Within HSE06, a pair made of the fluorine interstitial and substitutional magnesium on the zinc site (F_i–Mg_Zn) in monoclinic ZnGaInO4 (space group P2/m) (Ga and Zn ordered in rows, charge 0, spin 1/2, about C1 symmetry, nucleus: Mg with 1 F at 1.88 Å and 5 O at 1.96 to 2.18 Å, part of the defect, 2.18 Å from the atom with the most spin) (remark: a lower, rearranged state exists; the isotropic part lacks core polarization) is found to have an isotropic part of the ²⁵Mg hyperfine tensor of 0.91 MHz and an anisotropic ²⁵Mg hyperfine coupling constant b (A∥ = a + 2b) of -0.41 MHz.

Within optB88-vdW//r2SCAN+rVV10, the reaction Ru(C5H5)(CO)2* + H2 → RuH(C5H5)(CO)2* + H* (with that H on an atom that held the fragment, and then RuC7H6O2 leaves to the gas) on amorphous SiO2 with 4.1 OH per nm², carrying the product of O-H* + RuCpEt(CO)2 → O-Ru(C5H5)(CO)2* + C2H6 (1.45 nm² of surface per supercell) (remark: not checked against measurements; one patch of a glass that a learned potential made; the precursor's own reaction is doubtful; the slab has a lower form) is found to have an activation energy Ea referenced to the adsorbed state of 1.13 eV, a ΔETS (vs. separated reactants) of 1.02 eV, a reaction energy from the separated reactants to the adsorbed products of -0.46 eV, a reaction energy from the separated reactants to the separated products of 0.64 eV and an E_des of the gaseous product of 1.10 eV.

the gas-phase reaction B(allyl)Cl2 → BCl2 + allyl was studied in a collision-limit estimate on PBE0-D3(BJ) (remark: not checked against measurements), where its common logarithm of an upper bound on the high-pressure-limit rate constant in s⁻¹ at 200 °C equals -20.6, its common logarithm of an upper bound on the high-pressure-limit rate constant in s⁻¹ at 300 °C equals -13.8 and its common logarithm of an upper bound on the high-pressure-limit rate constant in s⁻¹ at 400 °C equals -8.9.

An O atom (in CO; bonded to C) of reacted CO (inserted into a surface Si-N bond) on amorphous Si3N4 bearing 4.3 NH2 groups and 4.3 NH groups per square nanometer (surface coverage 0.86 nm⁻²) was studied in r2SCAN+rVV10 (remark: one small patch, and a learned potential made the glass; the surface is metastable, as it has a lower form; other products may be lower), where its O–C bond length equals 1.23 Å and its height above the topmost non-hydrogen atom of the adsorbate-free surface equals 0.4 Å.

Within B2GP-PLYP-D3(BJ)//ωB97X-D3(BJ), the reaction ZnHBr(g) + e⁻ → ZnH(g) + Br⁻(g) (remark: not checked against measurements) is found to have a 0 K thermochemical limit for the reaction of 0.80 eV.

Within PBEsol, interstitial Ta in HfZrO4 (space group Pc) (an ordered alloy, in the lowest form on its migration path) (remark: a rival form or path lies close; not checked against measurements) is found to have a trace of the relaxation volume tensor for q = +2, EF at the VBM of 17.7 Å3 and a V_rel (q = +2, EF = CBM) of 22.2 Å3.

Within transition-state theory on rev-vdW-DF2//r2SCAN+rVV10, the reaction RuCp2 → C10H9Ru* + H* (by C-H scission, on the surface's metal atoms; RuCp2 = bis(cyclopentadienyl)ruthenium) at a full inhibitor layer of bis(dimethylamino)dimethylsilane (bound by SiMe2(NMe2)2 → SiC4H12N* + C2H6N*; 1.1 per nm²), less one molecule per cell, on bare TiN(100) (1.78 nm² cell, gas at 10 Pa) (remark: not checked against measurements; an unconfirmed saddle; other bonds change too; with estimated vibrations) is found to have a log10 kr (reverse reaction, kr in s⁻¹) at 250 °C of 10.1.

Within RPBE, Cl substituting for Sc at the Σ5 (210)[001] symmetric tilt grain boundary in L12 Al3Sc (one solute atom per 1.12 nm²) (remark: not checked against measurements) is found to have a Rice-Wang change in work of separation per solute atom, solute left in its as-cleaved position (negative if embrittling) of -2.44 eV.

Within r2SCAN on r2SCAN+rVV10 geometries, a free-standing (111) film of 5 cation layers cut from cubic P-43m HfO2 (at -1.5% biaxial strain, bare, held to its symmetry) (remark: not checked against measurements; keeps its phase only while its symmetry is held) is found to have a surface energy per unit area (mean of both faces, relative to the equally strained crystal) of 1.1 J/m^2, an excess energy over the strain-free bulk monoclinic polymorph (P21/c) of 487.8 meV per cation and a vacuum level (VL) offset of the +P face with respect to the −P face of -0.08 eV.

O interstitial in amorphous In-Ga-O (In:Ga = 1:5) (charge 0, as a peroxide ion, with O bonded to Ga at 1.94 Å, Ga at 1.95 Å, and O bonded to Ga at 1.94 Å) was studied in r2SCAN (remark: a learned potential made the glass), where its d_O–O equals 1.510 Å, its harmonic wavenumber of the highest localised defect vibration (host immobilised) equals 839 cm⁻¹ and its avg. Bader charge per atom of that O equals -0.72 e.

Within RPBE//rev-vdW-DF2, the reaction CHC* → C2* + H* on Si-terminated NbSi2(10-12) (remark: not checked against measurements) is found to have a surface reaction energy ΔE, each adsorbate in its own cell of 0.78 eV.

Within scalar-relativistic Hartree-Fock, a single gas-phase pair of neutral Sc and Ga atoms (zero of energy at infinitely separated atoms, lowest electronic state obtained) (remark: not checked against measurements) is found to have an interatomic potential at 1.8 Å of 5.486 eV, an interatomic potential at 2 Å of 2.498 eV, an interatomic potential at 2.2 Å of 0.995 eV and an interatomic potential at 2.4 Å of 0.325 eV.

The reaction SiH2* → SiH* + H* (decomposition of an adsorbed fragment; the group's H moves to a surface Si atom that is bonded to its site) bridging neighbouring atoms of two dimers in one row (Si and Si) on otherwise clean Si(001)-2×1, strained by −1.5% in its plane (2.29 nm² cell) was studied in HSE06-D3(BJ)//r2SCAN+rVV10 (remark: r2SCAN+rVV10 missed its lab check on barriers; a spin crossing wasn't calculated; a state with two lone dangling bonds may have a lower, spin-polarized form), where its activation barrier equals 1.08 eV.

Within r2SCAN+rVV10//rev-vdW-DF2, an adlayer of atomic O on Si-terminated ZrSi2(021) (axes c < a < b) (0.92 nm² cell) (remark: not checked against measurements; the surface itself rearranges; lies above a mixture of thinner and denser layers in rev-vdW-DF2) is found to have an adlayer formation energy per adsorbate at 6.6/nm², with gas-phase O2 as the reference state of -3.83 eV, an adlayer formation energy per adsorbate at 8.7/nm², with gas-phase O2 as the reference state of -3.79 eV, an adlayer formation energy per adsorbate at 10.9/nm², with gas-phase O2 as the reference state of -3.86 eV and an adlayer formation energy per adsorbate at 13.1/nm², with gas-phase O2 as the reference state of -3.90 eV.

wurtzite GaN with Sc on 25% of the cation sites, with the dopants confined to every second basal plane (stress-free, Ga36Sc12N48 cell, uniform polarization reversal through the layered hexagonal structure) was studied in PBEsol (remark: the same calculation in r2SCAN+rVV10 missed its lab check; real films switch at far lower fields), where its intrinsic switching field from the maximum slope of the energy path, forward equals 28.3 MV/cm and its homogeneous-switching coercive field from the path's steepest slope, backward equals 28.4 MV/cm.

the gas-phase dissociation MoCpMe(CO)⁺ → MoCpMe⁺ + CO was studied in ωB97M-V//ωB97X-D3(BJ) (remark: not checked against measurements), where its 0 K dissociation energy equals 1.43 eV.